DFT results

## tetragonal intermetallic Ti₄CoPd [P4/mmm, #123]
DFT (PBEsol) results
polycrystalline transverse sound velocity: 2.950 km/s
Debye temperature ΘD from the average sound velocity: 403.0 K

## orthorhombic tungsten manganese gallium boride WMn₂GaB₄ [Pmmm, #47]
DFT (PBEsol) results
bulk modulus B0: 247 GPa